* GaAs containing 2×10¹³ Ge atoms/cm³ and strained by +0.6%: effective-mass theory with HSE06 parameters and dopant level, in ionisation statistics dopant freeze-out temperature 36.3 K